ErMo6S8 [R-3], (10-11) surface | r²SCAN | surface energy per unit area 0.59 J/m2
orthorhombic Cu2RhLi [Cmmm, No. 65] | r²SCAN | bulk modulus 139 GPa